First-principles data

Q: What does hybrid DFT (HSE06) give for a Si antisite on the Hf site (Si_Hf) in O₆₆.₆₇Hf₁₆.₆₇Si₁₆.₆₇ glass (site average) (remark: this method missed its lab check; a learned potential made the glass; only 1 of 6 sites gave a value)?
A: The Et − EV, vertical transition -1 → -2 is 5.98 eV and the vertical (Franck–Condon) -1 → -2 transition level below the CBM is 0.06 eV.

Task: estimate the hybrid DFT (HSE06) result for Mo incorporated on the Al site (Mo_Al) in O₆₀Al₄₀ glass (site average) (remark: this method missed its lab check; a learned potential made the glass; often inside a band).
Answer: Et − EV, vertical transition +2 → +3 -0.23 eV and vertical (Franck–Condon) +2 → +3 transition level below the CBM 5.69 eV

Q: What does hybrid DFT (HSE06) give for a Cl interstitial defect (Clᵢ) in O₇₁.₄₃Nb₂₈.₅₇ glass (site average) (remark: this method missed its lab check; a learned potential made the glass; often inside a band)?
A: The Et − EV, vertical transition 0 → +1 is -0.05 eV and the vertical (Franck–Condon) 0 → +1 transition level below the CBM is 4.38 eV.

Q: What does hybrid DFT (HSE06) give for O vacancy in amorphous Al2SiO5 (mean over sites) (remark: this method missed its lab check; a learned potential made the glass; HSE06 spreads holes too much in silica; only 2 of 6 sites gave a value)?
A: The Et − EV, vertical transition +2 → +1 is 5.26 eV and the vertical (Franck–Condon) +2 → +1 transition level below the CBM is 0.49 eV.

Q: What does hybrid DFT (HSE06) give for a Si antisite on the O site (Si_O) in O₆₃.₆₄La₁₈.₁₈Si₁₈.₁₈ glass (site average) (remark: this method missed its lab check; a learned potential made the glass)?
A: The Et − EV, vertical transition +1 → +2 is 1.79 eV, the vertical (Franck–Condon) +1 → +2 transition level below the CBM is 4.04 eV, the Et − EV, vertical transition +1 → 0 is 4.73 eV, the vertical (Franck–Condon) +1 → 0 transition level below the CBM is 1.11 eV, the Et − EV, vertical transition 0 → +1 is 2.31 eV and the vertical (Franck–Condon) 0 → +1 transition level below the CBM is 3.53 eV.

Q: What does hybrid DFT (HSE06) give for a Pb dopant on an In site in non-crystalline O₀.₅₇₁₄In₀.₁₄₂₉Ga₀.₁₄₂₉Zn₀.₁₄₂₉ (site-averaged) (remark: this method missed its lab check; a learned potential made the glass)?
A: The Et − EV, vertical transition 0 → +1 is 0.81 eV, the vertical (Franck–Condon) 0 → +1 transition level below the CBM is 1.88 eV, the Et − EV, vertical transition -1 → 0 is 0.65 eV and the vertical (Franck–Condon) -1 → 0 transition level below the CBM is 2.04 eV.

Q: What does hybrid DFT (HSE06) give for Os incorporated on the Hf site (Os_Hf) in O₆₆.₆₇Hf₃₃.₃₃ glass (site average) (remark: this method missed its lab check; a learned potential made the glass)?
A: The Et − EV, vertical transition -1 → -2 is 5.02 eV, the vertical (Franck–Condon) -1 → -2 transition level below the CBM is 0.60 eV, the Et − EV, vertical transition -2 → -1 is 2.95 eV and the vertical (Franck–Condon) -2 → -1 transition level below the CBM is 2.67 eV.

Task: estimate the hybrid DFT (HSE06) result for Zr incorporated on the Al site (Zr_Al) in O₆₂.₅Al₂₅Hf₁₂.₅ glass (site average) (remark: this method missed its lab check; a learned potential made the glass).
Answer: Et − EV, vertical transition 0 → +1 3.22 eV, vertical (Franck–Condon) 0 → +1 transition level below the CBM 2.51 eV, Et − EV, vertical transition -1 → 0 3.43 eV and vertical (Franck–Condon) -1 → 0 transition level below the CBM 2.25 eV

Task: estimate the hybrid DFT (HSE06) result for holes trapped by the film itself in N₅₇.₁₄Si₄₂.₈₆ glass (site average) (remark: this method missed its lab check in oxides; a learned potential made the glass; only 2 of 6 sites gave a value).
Answer: Et − EV, vertical transition +2 → +1 3.62 eV and vertical (Franck–Condon) +2 → +1 transition level below the CBM 0.69 eV

Task: estimate the hybrid DFT (HSE06) result for H on O's site in amorphous Ta2O5 (mean over sites) (remark: this method missed its lab check; a learned potential made the glass; only 1 of 6 sites gave a value).
Answer: Et − EV, vertical transition +1 → 0 4.72 eV and vertical (Franck–Condon) +1 → 0 transition level below the CBM 0.16 eV

Task: estimate the hybrid DFT (HSE06) result for a missing O atom (v_O) in O₆₆.₆₇Te₃₃.₃₃ glass (site average) (remark: this method missed its lab check; a learned potential made the glass; only 2 of 6 sites gave a value).
Answer: Et − EV, vertical transition +2 → +1 3.73 eV and vertical (Franck–Condon) +2 → +1 transition level below the CBM 0.16 eV

Task: estimate the hybrid DFT (HSE06) result for Nb on La's site in amorphous La2O3 (mean over sites) (remark: this method missed its lab check; a learned potential made the glass).
Answer: Et − EV, vertical transition +1 → +2 2.35 eV, vertical (Franck–Condon) +1 → +2 transition level below the CBM 2.41 eV, Et − EV, vertical transition 0 → +1 2.62 eV, vertical (Franck–Condon) 0 → +1 transition level below the CBM 2.16 eV, Et − EV, vertical transition -1 → 0 2.86 eV and vertical (Franck–Condon) -1 → 0 transition level below the CBM 1.92 eV

Q: What does hybrid DFT (HSE06) give for a Br interstitial defect (Brᵢ) in O₆₆.₆₇Si₃₃.₃₃ glass (site average) (remark: this method missed its lab check; a learned potential made the glass; HSE06 spreads holes too much in silica)?
A: The Et − EV, vertical transition +1 → 0 is 5.01 eV, the vertical (Franck–Condon) +1 → 0 transition level below the CBM is 2.48 eV, the Et − EV, vertical transition 0 → -1 is 5.12 eV, the vertical (Franck–Condon) 0 → -1 transition level below the CBM is 2.38 eV, the Et − EV, vertical transition -1 → 0 is 2.51 eV and the vertical (Franck–Condon) -1 → 0 transition level below the CBM is 4.99 eV.

Q: What does hybrid DFT (HSE06) give for Si on O's site in amorphous Y2O3 (mean over sites) (remark: this method missed its lab check; a learned potential made the glass)?
A: The Et − EV, vertical transition -1 → 0 is 2.28 eV, the vertical (Franck–Condon) -1 → 0 transition level below the CBM is 2.96 eV, the Et − EV, vertical transition -1 → -2 is 4.70 eV, the vertical (Franck–Condon) -1 → -2 transition level below the CBM is 0.54 eV, the Et − EV, vertical transition -2 → -1 is 3.07 eV and the vertical (Franck–Condon) -2 → -1 transition level below the CBM is 2.13 eV.

Task: estimate the hybrid DFT (HSE06) result for an O antisite on the N site (O_N) in O₄₅.₄₅Hf₁₈.₁₈Si₁₈.₁₈N₁₈.₁₈ glass (site average) (remark: this method missed its lab check in oxides; a learned potential made the glass; only 3 of 6 sites gave a value).
Answer: Et − EV, vertical transition 0 → +1 2.50 eV and vertical (Franck–Condon) 0 → +1 transition level below the CBM 1.90 eV

Task: estimate the hybrid DFT (HSE06) result for F incorporated on the O site (F_O) in Si₄₀N₄₀O₂₀ glass (site average) (remark: this method missed its lab check in oxides; a learned potential made the glass).
Answer: Et − EV, vertical transition 0 → +1 1.10 eV and vertical (Franck–Condon) 0 → +1 transition level below the CBM 3.59 eV

Q: What does hybrid DFT (HSE06) give for a F interstitial defect (Fᵢ) in Al₅₀N₅₀ glass (site average) (remark: this method missed its lab check in oxides; a learned potential made the glass; only 3 of 6 sites gave a value)?
A: The Et − EV, vertical transition 0 → -1 is 2.20 eV and the vertical (Franck–Condon) 0 → -1 transition level below the CBM is 1.37 eV.

Task: estimate the hybrid DFT (HSE06) result for C on O's site in amorphous ZrO2 (mean over sites) (remark: this method missed its lab check; a learned potential made the glass; only 1 of 6 sites gave a value).
Answer: Et − EV, vertical transition 0 → -1 5.47 eV and vertical (Franck–Condon) 0 → -1 transition level below the CBM -0.12 eV

Q: What does hybrid DFT (HSE06) give for H on O's site in amorphous SrTiO3 (mean over sites) (remark: this method missed its lab check; a learned potential made the glass; only 2 of 6 sites gave a value)?
A: The Et − EV, vertical transition +1 → 0 is 4.81 eV and the vertical (Franck–Condon) +1 → 0 transition level below the CBM is 0.07 eV.

Q: What does hybrid DFT (HSE06) give for Rh incorporated on the Ti site (Rh_Ti) in O₆₆.₆₇Ti₃₃.₃₃ glass (site average) (remark: this method missed its lab check; a learned potential made the glass)?
A: The Et − EV, vertical transition +1 → 0 is 2.57 eV, the vertical (Franck–Condon) +1 → 0 transition level below the CBM is 1.67 eV, the Et − EV, vertical transition 0 → +1 is 0.44 eV, the vertical (Franck–Condon) 0 → +1 transition level below the CBM is 3.80 eV, the Et − EV, vertical transition 0 → -1 is 2.83 eV and the vertical (Franck–Condon) 0 → -1 transition level below the CBM is 1.41 eV.

Task: estimate the hybrid DFT (HSE06) result for interstitial Cu in amorphous Zr2Al2O7 (mean over sites) (remark: this method missed its lab check; a learned potential made the glass).
Answer: Et − EV, vertical transition -1 → 0 2.61 eV and vertical (Franck–Condon) -1 → 0 transition level below the CBM 2.68 eV